Simulation summary

| Compound | Case | Method | Remark | ¹⁷O quadrupole coupling C_Q (eQV_zz/h) [MHz] |
|---|---|---|---|---|
| low-density amorphous InGaZnO₄ (4.75 g/cm³) | O atom (bonded to 1 In and 2 Zn; 3.99 Å from the defect) at interstitial H (charge -1; as H on metal; nearest metals Ga at 1.6 Å, Ga at 3.3 Å, Zn at 3.5 Å, Zn at 3.5 Å and Ga at 3.6 Å) | LAK on r2SCAN geometries | such values missed their lab check; a learned potential made the glass; usually not the lowest form at this charge; includes a lasting rearrangement of the glass | 4.32 |